clean TiN(100) versus NH2/NH-terminated amorphous Si3N4 (4.3 and 4.3 nm⁻², respectively), initial uptake of (2,4-dimethylpentadienyl)(ethylcyclopentadienyl)ruthenium after the inhibitor pyridine (100 Pa; a full layer wherever it stays), 10 Pa precursor partial pressure; transition-state theory on optB88-vdW//r2SCAN+rVV10 (no better than guessing on published processes) (remark: r2SCAN+rVV10 missed its lab check on sticking probabilities; first steps on ideal surfaces, not a film's selectivity; one patch of a glass that a learned potential made; the limits are for a further step that takes 1 s or no time; the slab has a lower form; this approach missed its lab check on selectivity; uptake on Si3N4 may be too low; uptake on TiN(100) may be too low); lower limit of log10 of the uptake rate on TiN(100) over that on Si3N4 (150 °C): -77.8; upper limit of log10 of the uptake rate on TiN(100) over that on Si3N4 (150 °C): -69.8